Computed values

C diffusion along the Σ7 (0001) twist grain boundary in hcp Ru; PBEsol (remark: the same calculation in r2SCAN missed its lab check); sum of migration energy along [3-1-20] and any defect formation energy 2.04 eV; sum of migration energy along [-15-40] and any defect formation energy 2.04 eV; minimum activation energy over directions, referenced to bulk diffusion 0.46 eV; ΔQ + E_seg for the direction of lowest activation energy, with ΔQ = Q_gb − Q_bulk -0.89 eV